Simulation summary

Compound & Symmetry & Case & Theory & Remark & Result \\
\hline
B7 Mg1 & Imma, orthorhombic & Sc$_{Mg}$ center (12-fold site), 1 in every 4 substituted & DFT (LDA) & doubtful: it includes the strain energy of another functional's geometry & substitutional energy -0.84 eV \\
Ca4 Co1 Mg3 S8 & Fmm2, orthorhombic & - & DFT-r2SCAN & doubtful & electron band mass 6.54 m0 \\
Ag2 Au6 In1 & C2/m, monoclinic & (100) surface, 8.7-Å-thick slab & DFT (LDA) & - & work function Φ 4.97 eV \\
Mg2 Se1 Te5 Zn4 & P3m1, trigonal & Zn$_{Te}^{0}$ center (site 5 of 5), 36-atom supercell & DFT-HSE06 & doubtful & total spin moment per cell 2 μ_B \\